Simulation summary

HSEsol gives ZnSiAsP in No. 24 a static permittivity of 11.2.

r²SCAN predicts that the (100) surface of Na3GaF6 in P21/c has a surface energy of 0.57 J/m².

isotropic Eliashberg theory in r²SCAN predicts that Sc3GeS2 in Immm has a superconducting temperature by isotropic Eliashberg theory in r2SCAN, with any correction for spin-orbit coupling of 0.0 K.

r²SCAN+U predicts that orthorhombic lanthanum cuprate has an energy of formation of -2.92 eV per atom.

HSE06+D3 predicts that ilmenite-type magnesium metastannate has an energy of formation of -2.25 eV per atom.

full matrix elements in PBEsol, on HSE06's bands gives RaHo₂PdO₅ in No. 127 an electron mobility from full matrix elements of 1.3 cm²/(V s).

HSE06 with spin-orbit coupling gives chalcopyrite CuAlSe2 in I-42d a density-of-states mass of the n side's electrons of 0.19 mₑ and a calculated excess of its least direct gap over that gap of 0.00 eV.

r²SCAN+rVV10 predicts that BaCuBi in No. 194 has a net moment of 0.00 μB per atom.

HSE predicts that Ag₄W₅O₁₇ in No. 2 has a volume of 14.5 Å³ per atom.

r²SCANh gives strontium orthovanadate in No. 166 a net moment of 0.00 μB per atom.

r²SCAN+U predicts that FePO₄·H₂O in No. 15 has a net moment of 0.00 μB per atom.

r²SCAN gives MgCr₂Te₄ in No. 227 a volume of 28.1 Å³ per atom.